Calculated properties

Calculations on InAsS [P21/m] (+0.8% uniaxial strain along [100]) with r²SCAN (remark: without LO-TO splitting) yield a highest-frequency Γ mode without LO–TO splitting of 295 cm^-1.
With PBEsol, we obtain for orthorhombic In4AlSb3As2 [Imm2] (remark: without LO-TO splitting) a highest-frequency Γ mode without LO–TO splitting of 305 cm^-1.
With HSE06, we obtain for tetragonal ZrAuCd2 [P4/mmm] (on the lattice of ZrAuIn2) (remark: without LO-TO splitting) a highest-frequency Γ mode without LO–TO splitting of 192 cm^-1.
With r²SCAN, we obtain for hexagonal AgCu2Ga [P-6m2] (remark: without LO-TO splitting) a highest-frequency Γ mode without LO–TO splitting of 235 cm^-1.
With HSE06, we obtain for cubic Hf3Rh [Fm-3m] (on the lattice of Nb3Rh) (remark: without LO-TO splitting) a highest-frequency Γ mode without LO–TO splitting of 182 cm^-1.
With PBEsol, we obtain for LaYPtCu [Amm2] (remark: without LO-TO splitting) a highest-frequency Γ mode without LO–TO splitting of 155 cm^-1.
Calculations on tetragonal VGaRu2 [P4/mmm] with PBEsol (remark: without LO-TO splitting) yield a highest-frequency Γ mode without LO–TO splitting of 276 cm^-1.
With r²SCAN, we obtain for rhombohedral Li2NbBiO6 [R-3] (remark: without LO-TO splitting) a highest-frequency Γ mode without LO–TO splitting of 773 cm^-1.